First-principles data

We ran RPBE//rev-vdW-DF2 on CH/Ir(211) (remark: the same calculation in rev-vdW-DF2 missed its lab check) and found that its formation energy relative to CH₄(g) and H₂(g) is 0.81 eV.
When an O atom (bonded to 2 Ga and 2 Zn; 2.96 Å from the defect) at interstitial H (charge -1; as H on metal; nearest metals In at 1.7 Å, Ga at 2.7 Å, Zn at 3.0 Å, Zn at 3.3 Å and Ga at 3.5 Å) in amorphous InGaZnO4 of low density (5.24 g/cm³) is calculated with HSE06 on r2SCAN geometries (remark: such values missed their lab check; a learned potential made the glass; usually not the lowest form at this charge), the ¹⁷O quadrupole coupling constant (C_Q) is -2.91 MHz.
When a Ru_Ge center in zinc-blende Ge₀.₅Si₀.₅ is calculated with HSE (remark: a further charge may be stable), the maximum stable charge state, q_max is 0.00 e and the lowest stable defect charge state is -1 e.
We ran r²SCAN on Y substituting for In at the (110) antiphase boundary in indium phosphide (F4̄3m) (after a lateral shift from the ideal structure, charge state 0) (remark: not checked against measurements; the reference site may not be converged) and found that its segregation energy at the site closest to the fault plane (negative = bound) is 0.858 eV and its segregation energy at the lowest-energy site near the fault (negative = bound) is -0.123 eV.
When the reaction MoO(PhEt)* → MoO* + PhEt* on Mo(321) (PhEt: ethylbenzene) is calculated with rev-vdW-DF2 (remark: this method puts whole depositions too far uphill), the reaction energy at infinite separation of the adsorbed species is 0.06 eV.
We ran transition-state theory on optB88-vdW//r2SCAN+rVV10 on the reaction O-[C6H11]* + MoO2Cl2 → O-MoOCl2(O[C6H11])* at a full inhibitor layer of 3-hexyne (bound by hexyne + H* → C6H11*; 2.5 per nm²) on amorphous HfO₂ with 6.7 OH/nm² (supercell area 1.19 nm², p_gas = 10 Pa) (remark: not checked against measurements; from a constrained structure, not a true saddle; one patch of a glass that a learned potential made; with estimated vibrations) and found that its log k (base 10, k in s⁻¹) for the surface reaction from the adsorbed state at 400 °C is 2.1.
When t-Hf₀.₅Zr₀.₅O₂:Zn (P42/nmc) with 9.38% Zn on the cation sublattice and 4.69% charge-compensating V_O on the O sublattice (zero pressure, one Zr₁₅Hf₁₄Zn₃O₆₁ SQS) is calculated with r2SCAN+rVV10 (remark: the tetragonal cell is distorted, and is tetragonal only on average), the density ρ is 7.898 g/cc and the effective polar phonon frequency is 281 cm^-1.
We ran r²SCAN on an O atom (bonded to 1 In and 2 Ga; to 1 In, 2 Ga and 1 Zn without the defect; 2.93 Å from the defect) at an O vacancy holding one H (charge -1; as H on metal; the missing O was bonded to 1 Ga and 3 Zn; nearest metals Zn at 1.4 Å, Zn at 1.4 Å, Zn at 1.6 Å, Zn at 3.4 Å and Zn at 3.4 Å) in amorphous In-Ga-Zn oxide (In:Ga:Zn = 1:3:6) (remark: such values missed their lab check; a learned potential made the glass; metals trap two of the electrons, and in HSE06 such forms are almost never as stable as charge +1) and found that its ¹⁷O quadrupole coupling constant (C_Q) is 3.78 MHz and its η (EFG) is 0.80.
We ran scalar-relativistic CCSD(T) on an isolated pair of neutral Si and Rb atoms (lowest electronic state found, spin-unrestricted) (remark: unlike r2SCAN's) and found that its net number of unpaired electrons at 0.45 Å is 1, its net number of unpaired electrons at 0.6 Å is 1, its net number of unpaired electrons at 1 Å is 1 and its net number of unpaired electrons at 2.2 Å is 1.
When CH₃CCH adsorbed on the TiSi₂ (131) facet terminated by silicon and titanium (C54 structure, a axis shortest, c axis longest) is calculated with RPBE//rev-vdW-DF2 (remark: the same calculation in rev-vdW-DF2 missed its lab check on binding energies), the harmonic Gibbs free energy of adsorption at 10 Pa and 200 °C is -0.60 eV, the harmonic Gibbs free energy of adsorption at 10 Pa and 300 °C is -0.32 eV and the harmonic Gibbs free energy of adsorption at 10 Pa and 400 °C is -0.05 eV.
We ran ωB97M(2)//PBE0-D3(BJ) on the gas-phase reaction Co(acac)2 → Co(CH3C(O)CHCO)(acac) + CH3 (acac: acetylacetonate) (remark: not checked against measurements; a ground state's spin is unsure) and found that its molar enthalpy of reaction at 298 K is 344.3 kJ mol⁻¹.
We ran ωB97M-V//ωB97X-D3(BJ) on the gas-phase dissociative electron attachment e⁻ + MgClI → MgCl + I⁻ (remark: not checked against measurements) and found that its thermodynamic threshold energy at 0 K is 0.46 eV.
We ran r²SCAN on the polar o-phase of Hf₀.₅Zr₀.₅O₂ (Pca2₁) (coherent with the (111) plane of the polar phase at +1% biaxial strain, in its own most stable orientation, one SQS supercell (Hf₁₆Zr₁₆O₆₄)) (remark: not checked against measurements) and found that its shortest axis of the pseudocubic unit cell is 5.072 Å, its intermediate-length cell edge in the pseudocubic setting is 5.094 Å and its longest pseudocubic lattice parameter is 5.290 Å.
We ran transition-state theory on ωB97M-V//r2SCAN+rVV10 on the reaction HfCl4 → HfCl3* + Cl* at a full inhibitor layer of aniline (bound by aniline → C6H6N* + H*; 1.4 per nm²) on dried a-SiO₂ substrate with strained Si exposed at the surface and free OH at 1.4 groups/nm² (supercell area 1.45 nm², p_gas = 10 Pa) (remark: not checked against measurements; an unconfirmed saddle; one patch of a glass that a learned potential made; the slab has a lower form; with estimated vibrations) and found that its log k (base 10, k in s⁻¹) for the surface reaction from the adsorbed state at 250 °C is -0.6.
When the band of the Si-O stretch of O bonded to three Al and Si (mixed with the skeletal bend at Al bonded to six O; symmetric Al-O stretch of O bonded to three Al and Si; one mode per cell) at the reacting site after the step SiMe3(NMe2) → SiMe3* + NMe2* on adsorbate-free (0001) surface of the α polymorph of Al₂O₃ (1.4 nm² supercell) is calculated with rev-vdW-DF2 (remark: the product may have lower forms), the avg. bond length (stretching bonds) is 1.790 Å.
When an isolated neutral Mg–Cs atom pair (lowest electronic state found, unrestricted calculation) is calculated with scalar-relativistic MP2 (remark: unlike r2SCAN's), the net number of unpaired electrons at 0.45 Å is 5, the net number of unpaired electrons at 0.5 Å is 5 and the net number of unpaired electrons at 0.9 Å is 1.
We ran r2SCAN+rVV10 on polar orthorhombic ZrO₂ (space group 29) with cation-site Er at 12.5% and compensating O vacancies on 3.12% of the O sublattice (zero pressure, one Zr₂₈Er₄O₆₂ SQS) (remark: not checked against measurements; a more distorted form of the stress-free polar phase is lower) and found that its B_VRH is 208 GPa and its G_VRH is 92 GPa.
We ran scalar-relativistic Hartree-Fock on an isolated neutral Ti–Pb atom pair (lowest state found, head-on (180° c.m. scattering), c.m. energies) (remark: not checked against measurements) and found that its apsis of the collision at 300 eV is 0.899 Å, its apsis of the collision at 1000 eV is 0.653 Å and its apsis of the collision at 3000 eV is 0.4642 Å.
We ran HSE on V_O + N near the interface of a-HfO₂ on a-InGa₃Zn₂O₈ (d_int = 0.1 Å (in a-HfO₂, from interface #2)) (remark: one site in one model) and found that its net spin moment, q = +2 is 1 Bohr magnetons, its shortest interatomic distance from the N atom to a bonded neighbour, O, charge state +2 is 1.323 Å, its IAO-based partial atomic charge on N at total charge +2 is -0.49 e and its largest Hirshfeld atomic magnetic moment, on N, in charge state +2 is 0.48 Bohr magnetons.
We ran rev-vdW-DF2//r2SCAN+rVV10 on the reaction Si-H* + butanal → Si-(butanal·H)* on Si(100)-(2×1):H with one H per dimer atom (1.18 nm² surface unit cell) (remark: not checked against measurements) and found that its energy change of reaction from isolated reactants to adsorbed products is -1.72 eV.
When the reaction [C5H5N]* + Ru(PhEt)(Et-chd) → [C5H5N]Ru(PhEt)* + Et-chd (Ru(PhEt)(Et-chd) = (1-ethyl-1,4-cyclohexadiene)(ethylbenzene)ruthenium) at a full inhibitor layer of pyridine (bound by pyridine → pyridine*; 2.5 per nm²), less one molecule per cell, on clean (0001) facet of Ru (supercell area 1.57 nm², p_gas = 10 Pa) is calculated with transition-state theory on rev-vdW-DF2//r2SCAN+rVV10 (remark: not checked against measurements; from a constrained structure, not a true saddle; its electronic state is in doubt; with estimated vibrations), the log k (base 10, k in s⁻¹) for the surface reaction from the adsorbed state at 250 °C is -8.6.
When an isolated neutral Rb–Sr atom pair (lowest-lying state found, measured from the free-atom dissociation limit) is calculated with scalar-relativistic ωB97M-V (remark: not checked against measurements), the interaction potential at an internuclear distance of 0.3 Å is 8916.0 eV, the interaction potential at an internuclear distance of 0.35 Å is 5986.3 eV, the interaction potential at an internuclear distance of 0.4 Å is 4161.5 eV, the interaction potential at an internuclear distance of 0.45 Å is 3024.1 eV, the interaction potential at an internuclear distance of 0.5 Å is 2234.8 eV and the interaction potential at an internuclear distance of 0.6 Å is 1202.8 eV.
We ran DD-PBE0 on HSE06 geometries on a Ga_Hf center in ordered Hf₀.₅Zr₀.₅O₂ (Pc) (polar orthorhombic phase, Hf and Zr in alternate (001) planes, charge -2, spin 1/2, about C1 symmetry, nucleus: O with 1 Ga at 1.99 Å and 2 Zr at 2.01 to 2.13 Å, 1.99 Å from the atom with the most spin) (remark: this charge is never the stable one) and found that its ¹⁷O isotropic hyperfine coupling constant is -36.8 MHz, its anisotropic part b of the ¹⁷O hyperfine interaction (A∥ = a_iso + 2b) is -4.85 MHz, its ¹⁷O quadrupole coupling constant is -2.52 MHz and its net spin within the atom's Voronoi cell is 0.035 electrons.
When the formation of W(SiH₂F)F₅ from WF₆ and SiH₂ via gas-phase insertion is calculated with PW6B95-D3(BJ)//ωB97X-D3(BJ) (remark: the same calculation in ωB97M-V missed its lab check on activation energies), the enthalpic barrier at 298 K from infinitely separated reactants along the singlet reaction path is 1.4 kJ mol⁻¹.
When interstitial sodium diffusion in gallium arsenide (path: the lowest for long-range travel, charge +1) is calculated with GGA-PBEsol, the migration barrier is 0.94 eV.
We ran HSE06 on r2SCAN geometries on an O atom (bonded to 1 Ga and 3 Zn; 3.22 Å from the defect) at an O vacancy (charge 0; the missing O was bonded to 1 In, 1 Ga and 1 Zn; nearest metals Ga at 1.5 Å, Zn at 1.6 Å, In at 2.1 Å, In at 3.2 Å and In at 3.4 Å) in amorphous mixed oxide of indium, gallium and zinc in the atomic proportions 4:2:3 (remark: such values missed their lab check; a learned potential made the glass; the sign means little, as η is near 1) and found that its ¹⁷O quadrupole coupling constant (C_Q) is 3.30 MHz.
When an O atom (bonded to 2 In, 1 Ga and 1 Zn; 3.97 Å from the defect) at an O vacancy holding one H (charge -1; as H on metal; the missing O was bonded to 1 In and 2 Ga; nearest metals Ga at 1.9 Å, In at 2.0 Å, Ga at 2.7 Å, Zn at 3.1 Å and Zn at 3.3 Å) in amorphous In-Ga-Zn oxide (In:Ga:Zn = 2:1:1) is calculated with r²SCAN (remark: not checked against measurements; a learned potential made the glass; it may ionize in a larger cell; metals trap two of the electrons, and in HSE06 such forms are almost never as stable as charge +1; without the cell's charged background, about 0.2 eV higher per unit of positive charge; with the core hole its sign may differ), the initial-state O 1s core-level shift (CLS) from the mean O binding energy in the defect-free film is 0.10 eV and the initial-state O 1s core-level shift (CLS) from the same atom's binding energy in the pristine structure is -0.18 eV.
When Hf₀.₅Zr₀.₅O₂ in the polar orthorhombic Pca2_1 structure with Y replacing 12.5% and Ti replacing 6.25% of the cations, charge-balanced by vacancies on 3.12% of the O sites (at zero stress, single quasirandom Hf₁₃Zr₁₃Y₄Ti₂O₆₂ supercell without domain walls, tensor axes: 1 long axis, 3 along P (P = 0 in fluorite)) is calculated with HSE (remark: not checked against measurements; the polar phase is strongly distorted), the piezoelectric coefficient e33 is -0.53 C/m², the piezoelectric coefficient e31 is -0.77 C/m², the piezoelectric coefficient e32 is -0.56 C/m², the piezoelectric coefficient e15 is 0.01 C/m² and the piezoelectric coefficient e24 is 0.70 C/m².
We ran B3LYP-D4/C-PCM on the first transition state in the aqueous cleavage of the Ge-F bond of [GeF4-F]⁻ by water (helped by HF) (3 further explicit waters, etchant at 1 mol/L, associative path; at this point: Ge-O forms) and found that its Ge–F distance to the leaving group is 1.791 Å, its imaginary-mode frequency ν_i (magnitude) is 79 cm^-1, its interatomic distance r(Ge-O) for the developing bond is 3.322 Å and its angle θ between the incipient bond and the bond to the leaving group (LG) is 80 deg.
We ran TASK on r2SCAN geometries on F-43m InAs with [S_As] = 1.1×10²¹ cm⁻³ (6.25% of As sites) (without spin-orbit coupling, r2SCAN+rVV10 cell size and shape kept as before doping, periodically spaced neutral dopants) (remark: the same calculation in HSE06 missed its lab check; the sampled k-points may miss some valleys) and found that its height of the Fermi level above the valence band top is 1.973 eV, its increase in the optical absorption threshold energy is 1.456 eV, its electron optical mass is 0.274 m₀ and its unscreened Drude plasma energy is 2.37 eV.
We ran optB88-vdW//rev-vdW-DF2 on BH₃(ads) → BH₂(ads) + H(ads) on Rh(111) at a Cl precoverage of 4.0 nm⁻² (1.01 nm² surface supercell) (remark: the same calculation in rev-vdW-DF2 missed its lab check on clean surfaces' barriers) and found that its activation energy (E_a) relative to the adsorbed reactant state is 0.12 eV, its E_TS − E(separately adsorbed products) is 0.11 eV and its ΔE_a,app (covered − clean), with gas-phase reference states is 0.33 eV.
When V_O-V_Sr in tetragonal strontium titanate (I4/mcm) (charge: +1 e, spin: 1/2, site: O (coordination 4 Sr + 2 Ti, d_avg = 2.49 Å), approx. symmetry: C1) is calculated with r2SCAN on HSE06 geometries (remark: this charge is never the stable one; some of the distortion may be the host's own), the summed spin population Σρ(O) is 1.07 electrons, the summed spin population Σρ(Sr) is -0.01 electrons and the summed spin population Σρ(Ti) is -0.06 electrons.